Calculated properties

With SevenNet-l3i5 (machine-learned potential), we obtain for tetragonal rubidium magnesium thallium fluoride RbMgTlF4 (space group I4mm, #107) a compression modulus of 32 GPa. With GGA-PBEsol, we obtain for trigonal NbV5 intermetallic (space group P-3m1, #164) a stiffness matrix element C33 of 225.6 GPa, a stiffness matrix element C44 of 57.67 GPa, an orientationally averaged unscreened plasma frequency of 5.948 eV, a c-axis Drude plasma frequency of 6.218 eV, a directionally averaged resistivity–mean free path product of 5.303 10⁻¹⁶ Ω m² and a resistivity–mean free path product in the basal plane of 5.359 10⁻¹⁶ Ω m². With r²SCAN, we obtain for monoclinic GeSi3 (space group P2/m, #10) a calculated band gap of 0.67 eV. With r²SCAN, we obtain for Ga5Al2P3Sb4 (space group R3m) (at 3 GPa) an average volume per atom of 24.1 Å^3/atom. With GGA-PBEsol, we obtain for YScIn2N4 (space group Pmm2) (-3% uniaxial strain along [001]) a strain energy Es of 10.69 meV atom⁻¹ and a uniaxial stress σ (positive in tension) of -9.188 GPa. With HSE, we obtain for tetragonal Ti3NbMoGa3 intermetallic (space group P4mm, #99) a mean density of states in a window of roughly ±0.2 eV centred on EF of 0.605 states/eV per atom. With BEEF-vdW, we obtain for HfZnAl2 (space group I4/mmm) an enthalpy of formation of -0.23 eV per atom. With GGA-PBEsol, we obtain for monoclinic Al2Cs2As2S (space group C2/m, #12) (in the Cs2Al2P2S lattice) (remark: without LO-TO splitting) a highest phonon wavenumber at q = 0 (without LO–TO splitting) of 429 cm⁻¹. Calculations on WTi3C4 (space group P-6m2) with HSE12 yield a calculated band gap of 0.00 eV. With vdW-DF-cx, we obtain for tetragonal strontium aluminum tantalum oxide Sr2AlTaO6 (space group I4/m, #87) (in the Sr2AlBiO6 lattice) a calculated band gap of 3.48 eV. Calculations on hexagonal hafnium titanium boride HfTiB4 (space group P6/mmm, #191) (SL with (m, n) = (1, 1)) with DFT-LDA yield an average volume per atom of 8.9 Å^3/atom. With r²SCAN, we obtain for monoclinic sodium lithium zirconium oxide Na2Li2ZrO4 (space group C2/m, #12) a ⟨ε∞⟩ of 3.073 and a n_avg (long-wavelength limit, mean over directions) of 1.753. Calculations on orthorhombic Ba3SSe2 (space group Immm, #71) with TASK yield a calculated band gap of 3.56 eV. With PBEsol0+SOC, we obtain for Be2Hg2Zn3Te7 (space group R3m) a calculated lowest direct bandgap of 1.762 eV. Calculations on rhombohedral Pd4Ag3Au intermetallic (space group R-3m, #166) with EAM (force field) yield a compression modulus of 157 GPa. With rVV10, we obtain for monoclinic TiHfSe2Te2 (space group P2/m, #10) (under uniaxial strain of +2% in the [010] direction) a longest Hf bond length in the first coordination shell of 2.884 Å and an average strain perpendicular to the loading direction of -0.691 %. With HSE, we obtain for tetragonal Ni4Zn3Al intermetallic (space group I4/mmm, #139) an enthalpy of formation of -0.38 eV per atom. Calculations on Lu2CrO6 (space group I-42m) with r2SCAN+rVV10 yield an effective mass of electrons of 1.50 m0. With r²SCAN, we obtain for monoclinic KCsC8N6 (space group Cm, #8) (remark: doubtful: two programs disagree under PBEsol) an average volume per atom of 20.5 Å^3/atom. With r²SCAN, we obtain for rhombohedral barium strontium indium oxide BaSr2In4O9 (space group R32, #155) an effective mass of electrons of 0.31 m0. Calculations on orthorhombic Mn2CoSn3 intermetallic (space group Cmmm, #65) with WC (remark: doubtful: the result may owe much to the strain of another method's geometry) yield a mean density of states in a window of roughly ±0.2 eV centred on EF of 0.935 states/eV per atom, a spin polarization near the Fermi level of -23.43 % and a largest local magnetic moment (spin contribution) of 2.511 μ_B. Calculations on monoclinic Ga2AlInTeSe3 (space group Cm, #8) (+1.6% isotropic strain within the (100) plane) with HSE06+D3(BJ) yield an average volume per atom of 26.7 Å^3/atom. Calculations on orthorhombic molybdenum hafnium tantalum carbide MoHfTaC3 (space group Imm2, #44) with PET-OMAD-S (machine-learned potential) yield a compression modulus of 285 GPa. Measurements on C (Fd-3m) find a band gap of 5.4 eV (diamond, 298 K). With M06-HF, we obtain for cubic diamond (C) a calculated band gap of 10.36 eV.